| formula | case | method | remark | result |
|---|---|---|---|---|
| adsorbed Ru(acac)2(CO)$_2$ → adsorbed Ru(CH$_3$C(O)CHC(CH$_2$)O)(acac)(CO)$_2$ + adsorbed H on Ru(0001) pre-covered by CH$_3$ at 5.0 nm⁻² | 1.59 nm² cell, acac: acetylacetonate | harmonic transition-state theory on optB88-vdW//rev-vdW-DF2 | the same calculation in rev-vdW-DF2 missed its lab check on clean surfaces' barriers; may be too fast, as any rise to the separated fragments isn't counted | log10(k$_1$/s⁻¹), forward step, T = 200 °C 10.7; log10(k$_1$/s⁻¹), forward step, T = 300 °C 11.1; log10(k$_1$/s⁻¹), forward step, T = 400 °C 11.3 |
| reaction Rh(C2H4)2(Cp)* → Rh(C2H4)2* + (Cp)* on Rh(211) precovered with 7.9 NH per nm² | A = 1.78 nm² | harmonic transition-state theory on optB88-vdW//rev-vdW-DF2 | the same calculation in rev-vdW-DF2 missed its lab check on clean surfaces' barriers; may be too fast, as any rise to the separated fragments isn't counted | log10(k$_1$/s⁻¹), forward step, T = 200 °C 0.0; log10(k$_1$/s⁻¹), forward step, T = 300 °C 1.8; log10(k$_1$/s⁻¹), forward step, T = 400 °C 3.1 |
| the reaction SiClCH2CHCH2* → CH2CHCH2* + SiCl* on Ni/Si-terminated NiSi(010) (axes b < a < c) | - | harmonic transition-state theory on RPBE//rev-vdW-DF2 | - | log10(k$_1$/s⁻¹), forward step, T = 200 °C 3.3; log10(k$_1$/s⁻¹), forward step, T = 300 °C 5.0; log10(k$_1$/s⁻¹), forward step, T = 400 °C 6.3; log10 k$_b$ (s⁻¹ per site, unit coverages) at 300 °C 3.6 |
| reaction Ir(EtCp)(chd)* → Ir(chd)* + (EtCp)* on Ir(211) precovered with 1.6 (EtCp) per nm² | 1.82 nm² cell, chd: 1,3-cyclohexadiene | harmonic transition-state theory on r2SCAN+rVV10//rev-vdW-DF2 | the same calculation in rev-vdW-DF2 missed its lab check on clean surfaces' barriers; an adsorbate's ring lies on the surface, and has nearly left its metal; the barrier may be far too high, as the path may not begin at the reactant's lowest pose; may be too fast, as any rise to the separated fragments isn't counted | log10(k$_1$/s⁻¹), forward step, T = 200 °C 4.6; log10(k$_1$/s⁻¹), forward step, T = 300 °C 6.2; log10(k$_1$/s⁻¹), forward step, T = 400 °C 7.3 |
| reaction AlH3(N(CH3)3)* → AlH3* + N(CH3)3* on Mo(110) precovered with 2.3 acac per nm² | 1.75 nm² cell, acac: acetylacetonate | harmonic transition-state theory on RPBE//rev-vdW-DF2 | it may split as it lands; the layer has a lower arrangement that the search missed; only an estimate, as no saddle converged; may be too fast, as any rise to the separated fragments isn't counted | log10(k$_1$/s⁻¹), forward step, T = 200 °C 7.7; log10(k$_1$/s⁻¹), forward step, T = 300 °C 8.9; log10(k$_1$/s⁻¹), forward step, T = 400 °C 9.7 |
| the reaction CH3C(CH3)NCCH3* → CH3C(CH3)N* + CH3C* on Al-terminated Ni2Al3(10-11) | - | harmonic transition-state theory on r2SCAN+rVV10//rev-vdW-DF2 | the same calculation in rev-vdW-DF2 missed its lab check on barriers | log10(k$_1$/s⁻¹), forward step, T = 200 °C 5.5; log10(k$_1$/s⁻¹), forward step, T = 300 °C 7.1; log10(k$_1$/s⁻¹), forward step, T = 400 °C 8.2; log10 k$_b$ (s⁻¹ per site, unit coverages) at 300 °C -9.8 |
| SiHI* → SiH* + I* on Si/Ti-terminated Ti$_5$Si$_3$(0001) | - | harmonic transition-state theory on optB88-vdW//rev-vdW-DF2 | the same calculation in rev-vdW-DF2 missed its lab check on barriers; the program warned about an electronic state; the barrier may be far too high, as the top wasn't joined to the reactant; no saddle, as the path falls straight to the products | log10(k$_1$/s⁻¹), forward step, T = 200 °C 3.6; log10(k$_1$/s⁻¹), forward step, T = 300 °C 5.2; log10(k$_1$/s⁻¹), forward step, T = 400 °C 6.3; log10 k$_b$ (s⁻¹ per site, unit coverages) at 300 °C -3.9 |
| the reaction Hf(CH3)* → Hf* + CH3* on Si-terminated HfSi(210) (axes b < c < a) | - | harmonic transition-state theory on optB88-vdW//rev-vdW-DF2 | the same calculation in rev-vdW-DF2 missed its lab check on barriers | log10(k$_1$/s⁻¹), forward step, T = 200 °C -1.6; log10(k$_1$/s⁻¹), forward step, T = 300 °C 0.9; log10(k$_1$/s⁻¹), forward step, T = 400 °C 2.7; log10 k$_b$ (s⁻¹ per site, unit coverages) at 300 °C 11.0 |